At the GGA-PBEsol level, Sc₈Ru₂ZnHg intermetallic in No. 139 shows a near-E_F spin polarization of 8.51 % and a maximum local spin moment of 0.171 μB. According to rev-vdW-DF2, CoNiCl₆ (cobalt nickel chloride) in No. 162 (uniaxial strain ε = +3% along [0001]) has a near-E_F spin polarization of 97.35 %, a maximum local spin moment of 0.760 μB, an E_strain of 4.808 meV per atom and a uniaxial normal stress (compression negative) of 2.682 GPa. According to r²SCAN, EuCa₆ intermetallic in No. 148 (+1.2% (0001) biaxial strain) has a near-E_F spin polarization of 14.23 % and a maximum local spin moment of 6.705 μB. At the HSE03 level, Mn6NiBi2 in P-62m (remark: doubtful) shows a near-E_F spin polarization of 20.59 %. According to GGA-PBEsol, Ce₂PdRh₅B₂ (cerium palladium rhodium boride) in No. 139 has a near-E_F spin polarization of 86.26 % and a maximum local spin moment of 0.482 μB. At the GGA-PBEsol level, Ni₄Se (nickel selenide) in No. 121 (at the lattice parameters of Pd₄Se) shows a near-E_F spin polarization of -44.97 % and a maximum local spin moment of 0.397 μB. According to GGA-PBEsol, Fe₄CoAl₂ intermetallic in No. 166 (pressurized to 2 GPa) has a near-E_F spin polarization of 20.12 %, a maximum local spin moment of 2.032 μB, a magneto-crystalline anisotropy energy per atom (positive values indicate an easy axis) of 0.090 meV per atom, a K_u of 1.295 MJ/m³ and a μ_orb of the most magnetic element of 0.041 μB. According to HSE06, Ni₂Cu₄Al intermetallic in No. 160 (-0.8% (0001) biaxial strain) (remark: doubtful) has a near-E_F spin polarization of -11.85 %. According to rMS-RPBEl, Ti₄NbCo₅ intermetallic in No. 123 (pressurized to 12 GPa) has a near-E_F spin polarization of 29.21 %. According to LDA, Hf2Ir2Co2ZnIn in P-4m2 has a near-E_F spin polarization of 30.54 %. According to HSE06, TiFe₆Ge₄Si₂ in No. 191 has a near-E_F spin polarization of 5.12 %. According to r²SCAN, Fe₃Co₃Ni intermetallic in No. 107 (+2.4% biaxial (110) strain at constant perpendicular cell length) has a near-E_F spin polarization of -61.73 %, a maximum local spin moment of 2.969 μB, an E_strain of 15.21 meV per atom and an average of the two in-plane principal stresses (tension taken as positive) of 8.584 GPa.